DFT (r2SCAN) predicts that B2 N1 P1 (P-4m2) (uniaxial strain ε = -2% along [001]) has a mean transverse strain of 0.423 %. HSE12 gives tetragonal diplatinum silicide (biaxial ε∥ = +2.4%, (100) plane) a lowest optical phonon at the zone centre (negative if imaginary) of 127.0 cm⁻¹.